{"formula": "the reactant complex of the gas-phase protolysis Ru(acac)2(CO)2 + HCOOH → Ru(HCOO)(acac)(CO)2 + Hacac", "case": "singlet; Hacac: acetylacetone (enol), acac: acetylacetonate", "xc": "ωB97X-D3(BJ)", "Ru-O distance (bond that the reaction breaks) [Å]": 2.05, "Ru-O Mayer bond order (bond that the reaction breaks)": 0.86, "H-O distance (bond that the reaction breaks) [Å]": 1.00, "H-O Mayer bond order (bond that the reaction breaks)": 0.89, "Ru-O distance (bond that the reaction forms) [Å]": 4.06, "Ru-O Mayer bond order (bond that the reaction forms)": 0.00}
{"formula": "ZnTe", "case": "As substituting for Te (AsTe), q = -1, defect density 1×10²⁰ cm⁻³, RTA at 300 K, without phonon-carrier scattering", "xc": "HSE06 (partly with r²SCAN force constants) + T-matrix and Boltzmann transport", "remark": "the same calculation in r2SCAN missed its lab check on dopants that give free carriers; the defect's scattering is probably a little low", "phonon frequency (below which 50% of the heat is carried) [THz]": 0.94, "phonon mean free path (below which 50% of the heat is carried) [nm]": 450}
{"formula": "OH⁻-induced rupture of the Si–H bond of SiH2(OH)-H in aqueous media", "case": "3 extra explicit H2O, [etchant] = 1 M, associative pathway", "xc": "r²SCAN-D4/SMD//B3LYP-D4", "remark": "this method missed its lab check; the change with temperature is unreliable", "log10 of the Eyring rate per bond in s⁻¹ (80 °C, 1 mol/L of etchant)": 4.5}
{"formula": "H:Si(100)-2×1 with both atoms of every dimer singly terminated", "case": "reaction Si-H* + Mg(EtCp)2 → Si-Mg(EtCp)* + EtCpH (ligand exchange on a hydrogen-ended surface), 1.18 nm² surface cell", "xc": "r²SCAN+rVV10", "remark": "its k-points omit Γ, so the gap may be too wide", "highest occupied level of the slab (before the step, relative to vacuum) [eV]": -5.26, "lowest unoccupied level of the slab (before the step, relative to vacuum) [eV]": -3.56, "highest occupied level of the slab (after the step, with any gaseous product gone, relative to vacuum) [eV]": -4.89}
{"formula": "MgO", "sg": "Fm-3m", "case": "Al on Mg's site next to a vacancy of Mg, charge +1, spin 1, about C2v symmetry, nucleus: Mg with 6 O at 2.04 to 2.15 Å, 2.15 Å from the atom with the most spin, mean of 4 alike", "xc": "r²SCAN on HSE06 geometries", "remark": "the isotropic part lacks core polarization", "isotropic ²⁵Mg hyperfine coupling a [MHz]": 1.19, "axial ²⁵Mg hyperfine coupling b (A∥ = a + 2b) [MHz]": -0.06}
{"formula": "aqueous complexation reaction [TiO(H2O)5]2+ + C2H4O3 = [Ti(C2H3O3)(OH)(H2O)4]2+ + H2O", "case": "ligand, in any protonation state: glycolate", "xc": "r²SCAN-D4/SMD//B3LYP-D4 with 12 explicit outer waters", "remark": "not checked against measurements, and ωB97M-V/SMD's mean absolute error on binding constants is 2.5 log units", "log10 of the equilibrium constant at 25 °C": 3.2}
{"formula": "initially bare In0.5Ga0.5As(110), after adsorbing 4.1 Cl per nm²", "case": "1.46 nm² cell", "xc": "HSE06//r²SCAN+rVV10", "remark": "a rebuilt layer, which a real surface needn't reach; r2SCAN+rVV10 missed its lab check on level shifts; the alloy is an ordered stand-in", "highest occupied level of the slab's upper half (relative to vacuum) [eV]": -6.61, "lowest unoccupied level of the slab's upper half (relative to vacuum) [eV]": -4.82}
{"formula": "otherwise uncovered (110) surface of AlAs", "case": "reaction AsH2C(CH3)3(g) + CH3* → AsHC(CH3)3* + CH4(g) (exchange with a surface group; the molecule's H atom bonds to the surface group's C atom, and the rest of the molecule stays on the surface) at a surface Al atom, neighbouring As site occupied by H, cell area 1.36 nm²", "xc": "rev-vdW-DF2//r²SCAN+rVV10", "remark": "not checked against measurements", "adsorption energy before reaction (negative if bound) [eV]": -1.10, "reaction energy (from the separated reactants to the separated products) [eV]": -0.71, "reaction energy (from the separated reactants to the separated products, at the best site found) [eV]": -0.75, "reaction energy (from the separated reactants to the adsorbed products, before desorption) [eV]": -0.88, "desorption energy of the gaseous product [eV]": 0.17}
{"formula": "Ge", "sg": "Fd-3m", "case": "ordered substitutional alloy with B occupying 1/16 of the Ge sites, F-43m Ge15B cell, zero net charge, (111)[11-2] shear deformation with all other strains free to relax", "xc": "r²SCAN", "strain normal to the plane (at 21% shear strain) [%]": 0.2, "strain normal to the plane (at 24.5% shear strain) [%]": 0.2, "strain normal to the plane (at 26% shear strain) [%]": 0.2, "strain normal to the plane (at 28% shear strain) [%]": 0.2, "strain normal to the plane (at 31.5% shear strain) [%]": 0.0, "strain normal to the plane (at 35% shear strain) [%]": 0.1}
{"formula": "pseudomorphic Si on Si0.75Ge0.25(001)", "case": "Si atom (bonded to 3 Si at 2.35 to 2.37 Å and 1 Ge at 2.40 Å; 2.4 Å from the defect's centre; 7.6 Å into the Si0.75Ge0.25 from the other interface) at interstitial H (charge -1; 7.7 Å into the Si0.75Ge0.25 from the interface) in a stack", "xc": "HSE06 ΔSCF", "remark": "atoms' shifts narrowly missed their lab check; one small model of the interface; the frozen core made Si's shifts 12% too large in test molecules", "core-level Si 2p binding-energy shift (relative to the mean line inside the Si0.75Ge0.25 without the defect) [eV]": -0.33}
{"formula": "AlSb(110) clean surface", "case": "reaction H2O(g) → OH* + H* (dissociative adsorption; OH goes to the Al atom and H to the Sb atom) at two bonded surface atoms (bare Al and bare Sb), surface cell area 1.61 nm²", "xc": "transition-state theory on RPBE//r²SCAN+rVV10", "remark": "r2SCAN+rVV10 missed its lab check on barriers", "log10 of the rate of crossing the barrier in s⁻¹ (from the gas at 1 Torr, per free site, 400 °C)": 0.8, "log10 of the rate of crossing the barrier in s⁻¹ (from the gas at 1 Torr, per free site, 550 °C)": 1.2, "log10 of the rate of crossing the barrier in s⁻¹ (from the gas at 1 Torr, per free site, 700 °C)": 1.5, "log10 of the rate constant of crossing the barrier in s⁻¹ (from the adsorbed state, 400 °C)": 6.7, "log10 of the rate constant of crossing the barrier in s⁻¹ (from the adsorbed state, 550 °C)": 7.9, "log10 of the rate constant of crossing the barrier in s⁻¹ (from the adsorbed state, 700 °C)": 8.7}
{"formula": "gaseous SiF4(py)", "case": "name: tetrafluoro(pyridine)silicon", "xc": "G0W0@ωB97X-D3(BJ)//ωB97X-D3(BJ)", "binding energy of occupied level 13 (counted from the highest, with levels of like energy grouped) [eV]": 17.2, "binding energy of occupied level 14 (counted from the highest, with levels of like energy grouped) [eV]": 17.4, "binding energy of occupied level 15 (counted from the highest, with levels of like energy grouped) [eV]": 17.5, "binding energy of occupied level 16 (counted from the highest, with levels of like energy grouped) [eV]": 19.2, "binding energy of occupied level 17 (counted from the highest, with levels of like energy grouped) [eV]": 19.5}
{"formula": "fivefold site of GaF3(01-12)", "case": "reaction Ga(acnac)* + 2 F* → Ga vacancy + GaF2(acnac)(g) (acnac = 4-iminopent-2-en-2-olate) at a top Ga atom (originally bonded to 5 F), surface unit cell of 2.01 nm²", "xc": "ωB97M-V//r²SCAN+rVV10", "remark": "not checked against measurements", "desorption energy of the etch product [eV]": 4.78}
{"formula": "(10-10) LaCl3", "case": "reaction La(C2H5)3* → La vacancy + La(C2H5)3(g) at a top La atom (originally bonded to 8 Cl), surface unit cell of 1.96 nm²", "xc": "RPBE//r²SCAN+rVV10", "remark": "not checked against measurements", "desorption energy of the etch product [eV]": 1.03}
{"formula": "Al7BN8", "sg": "Cm", "case": "Ba substituting for B (BaB), alloy with an ordered atomic arrangement", "xc": "r²SCAN", "remark": "this charge state isn't settled", "Bader charge of the Ba atom (defect charge +2) [e]": 1.41, "Bader charge of the Ba atom (defect charge -1) [e]": 1.30}
{"formula": "clean 4H-SiC(11-20) after uptake of 7.5 HCl/nm²", "case": "surface unit cell of 1.07 nm²", "xc": "r²SCAN+rVV10", "number of broken back bonds in the cell": 0}
{"formula": "free sheet of graphene", "case": "etch step O2(g) → 2 O (each on 2 C) (O2 breaking its O-O bond), surface unit cell of 1.30 nm²", "xc": "transition-state theory on RPBE//r²SCAN+rVV10", "remark": "not checked against measurements; a lower path may exist", "log10 of the rate of crossing the barrier in s⁻¹ (from the gas at 1 Torr, per free site, 25 °C)": -60.0, "log10 of the rate of crossing the barrier in s⁻¹ (from the gas at 1 Torr, per free site, 250 °C)": -33.6, "log10 of the rate of crossing the barrier in s⁻¹ (from the gas at 1 Torr, per free site, 600 °C)": -19.3}
{"formula": "the gas-phase oxidative addition IrH(PF3)3 + SiH2Cl2 → IrH2(SiHCl2)(PF3)3", "xc": "PW6B95-D3(BJ)//ωB97X-D3(BJ)", "remark": "the same calculation in ωB97M-V missed its lab check on transition metals' reaction enthalpies", "reaction enthalpy at 298 K [kJ/mol]": -155.8}
{"formula": "otherwise H-covered Ge(001)-2×1", "case": "reaction SiH2Cl2(g) → SiH2Cl* + Cl* (dissociative adsorption; SiH2Cl goes to the Ge atom and Cl to the Ga atom) at the two atoms of one dimer (bare Ge and bare Ga), 2.56 nm² cell", "xc": "transition-state theory on rev-vdW-DF2//r²SCAN+rVV10", "remark": "r2SCAN+rVV10 missed its lab check on barriers", "log10 of the rate of crossing the barrier in s⁻¹ (from the gas at 1 Torr, per free site, 300 °C)": 0.1, "log10 of the rate of crossing the barrier in s⁻¹ (from the gas at 1 Torr, per free site, 400 °C)": 0.3, "log10 of the rate of crossing the barrier in s⁻¹ (from the gas at 1 Torr, per free site, 500 °C)": 0.5, "log10 of the rate constant of crossing the barrier in s⁻¹ (from the adsorbed state, 300 °C)": 8.0, "log10 of the rate constant of crossing the barrier in s⁻¹ (from the adsorbed state, 400 °C)": 8.6, "log10 of the rate constant of crossing the barrier in s⁻¹ (from the adsorbed state, 500 °C)": 9.1}
{"formula": "tantalum interstitial in amorphous Si3N4", "case": "mean of per-cell minimum-energy sites", "xc": "HSE06 on r²SCAN geometries", "remark": "not checked against measurements; a learned potential made the glass; the guest binds to a flaw of the glass in some cells", "transition level above valence band (+4/+3) [eV]": 0.48, "transition level above valence band (+3/+2) [eV]": 1.13, "transition level above valence band (+2/+1) [eV]": 1.67}
{"formula": "gas-phase dissociative electron attachment e⁻ + Sn(hmds)(OH) → Sn(OH) + hmds⁻", "case": "hmds: bis(trimethylsilyl)amido", "xc": "PBE0-D3(BJ)//ωB97X-D3(BJ)", "remark": "not checked against measurements", "thermochemical threshold energy at 0 K [eV]": 0.98}
{"formula": "bare cubic TaN(100), distorted", "case": "reaction H2 → H* + H* (dissociative adsorption), surface cell area 1.54 nm²", "xc": "r²SCAN+rVV10", "remark": "its electronic state is in doubt; other bonds change too; the ideal slab's distortion is peculiar to this cell", "H-H distance at the transition state (a bond that the reaction breaks) [Å]": 1.09, "lower bound on the transition state's imaginary frequency [cm-1]": 819}
{"formula": "Pt_1 on Ru(10-10)", "xc": "transition-state theory on PBEsol", "remark": "the same calculation in r2SCAN+rVV10 missed its lab check on barriers", "rate per path of hopping in the easiest direction (25 °C) [s⁻¹]": 240000, "rate per path of hopping in the easiest direction (100 °C) [s⁻¹]": 7.6e+06, "rate per path of hopping in the easiest direction (250 °C) [s⁻¹]": 4e+08, "rate per path of hopping in the easiest direction (400 °C) [s⁻¹]": 3.6e+09}
{"formula": "polar orthorhombic (Pca21) ZrO2", "case": "biaxial strain +1% in the (101) film plane, domain-wall-free switching along the path that swaps polar and spacer layers", "xc": "r²SCAN", "remark": "the same calculation in r2SCAN+rVV10 missed its lab check; another path to the same state is lower; real films switch at far lower fields", "intrinsic coercive field from the path's steepest slope (forward) [MV/cm]": 12.9, "intrinsic coercive field from the path's steepest slope (backward) [MV/cm]": 12.9}
{"formula": "substitutional Ge on the Al site at the Σ3 (111)[1-10] symmetric tilt grain boundary of CsCl-type RuAl", "case": "solute coverage of one atom per 0.62 nm²", "xc": "r²SCAN", "remark": "not checked against measurements; the fracture surfaces are metastable", "Rice-Wang change in the work of separation per solute atom (negative if embrittling) (solute left where the cleavage finds it) [eV]": -0.58, "change in the work of separation per area (solute left where the cleavage finds it) [J/m²]": -0.15, "free-surface segregation energy from a substitutional site in bulk RuAl (negative if bound) (solute left where the cleavage finds it) [eV]": -0.59}
{"formula": "a-In–Ga–Zn–O with cation ratio In:Ga:Zn = 2:1:2", "case": "In atom (bonded to 5 O; to 4 O without the defect; 2.66 Å from the defect) at interstitial H (charge +1; as a hydroxyl; nearest metals Zn at 2.4 Å, In at 2.7 Å, In at 2.7 Å, In at 2.8 Å and Zn at 2.9 Å)", "xc": "r²SCAN", "remark": "such values missed their lab check, which had only other elements; a learned potential made the glass", "quadrupole coupling C_Q of ¹¹⁵In [MHz]": 86, "field-gradient asymmetry η": 0.60}
{"formula": "TiSi2", "sg": "Cmcm", "case": "freestanding 4.28-nm-thick (010)-oriented thin film, atomic layers: 31, termination: Si on Ti (both faces), unrelaxed first interlayer spacing: 1.99 Å, temperature: 300 K, current direction: [001]", "xc": "RPBE on rescaled r²SCAN geometries", "remark": "not checked against measurements", "ballistic conductance per width [G₀/nm]": 22.3, "ballistic conductance per cross-sectional area [×10¹⁵ S/m²]": 0.400, "ratio to the bulk's ballistic conductance per area": 1.09, "ratio to the bulk's conductivity (at the same constant relaxation time)": 0.985}
{"formula": "monoclinic HfO2", "sg": "P21/c", "case": "Ca on Hf's site next to a vacancy of O, on the O site with 3 Hf neighbours at a mean 2.08 Å, net spin 1 μB at charge +1 and 0 μB at charge 0", "xc": "HSE", "remark": "one charge is never the lowest (negative U)", "transition level above valence band (+1/0) [eV]": 0.57, "transition level below conduction band (+1/0) [eV]": 5.15}
{"formula": "amorphous In2O3", "case": "O atom (neighbours In at 2.00 Å (which has 4 O), In at 2.13 Å (6 O), In at 2.14 Å (6 O); 2.74 Å from the defect) at an O vacancy (charge +2; the missing O was bonded to 4 In; nearest metals In at 2.3 Å, In at 2.5 Å, In at 2.5 Å, In at 2.7 Å and In at 3.7 Å)", "xc": "r²SCAN", "remark": "such values missed their lab check; a learned potential made the glass", "quadrupole coupling C_Q of ¹⁷O [MHz]": 5.75, "field-gradient asymmetry η": 0.36}
{"formula": "amorphous InGaZnO4 surface model (OH coverage = 6.9 nm⁻²)", "case": "band of the symmetric Si-Cl stretch of Cl bonded to Si (mixed with the Si-Si stretch of Si bonded to three Cl and Si; the highest in wavenumber of 3 such; one mode per cell) at the reacting site before the step O-Si(SiCl3)Cl2* + H2O → O-Si(SiCl3)Cl(OH)* + HCl (earlier: Si2Cl6 binds at O-H and loses Cl as HCl; SiCl3 = trichlorosilyl), 1.2 nm² supercell", "xc": "GGA-PBEsol", "remark": "not checked against measurements; one small patch, and a learned potential made the glass", "infrared intensity (per cell, field normal to the surface) [km/mol]": 1.5}
{"formula": "the reaction HCO* → CO* + H* on Al-terminated Ni2Al3(10-11)", "xc": "rev-vdW-DF2", "remark": "a much lower path may exist", "C-H distance in the transition state (breaking bond) [Å]": 1.59, "magnitude of the transition state's imaginary frequency (rigid slab) [cm-1]": 256, "net Bader charge on the adsorbate in the transition state [e]": -0.98, "zero-point correction to the forward barrier [eV]": -0.16}
{"formula": "one P atom on free-standing monolayer 1H-MoS2 with a double S vacancy spanning both faces at minimum separation", "case": "at the TS for diffusion through the layer", "xc": "r²SCAN+rVV10", "remark": "bonds of the sheet break open", "harmonic wavenumber of the guest with the sheet held still (highest mode) [cm-1]": 517, "harmonic wavenumber of the guest with the sheet held still (2nd highest mode) [cm-1]": 476, "harmonic wavenumber of the guest with the sheet held still (3rd highest mode, negative if imaginary) [cm-1]": -303}